Simulation summary

LDA (VWN) predicts that Ag2Rh2Pt5 [Imm2] (remark: doubtful: it includes the strain energy of another functional's geometry) has a mixing enthalpy with respect to I4/mmm Rh4Pt5 and I4/mmm Ag4Pt5 of 79.43 meV/atom.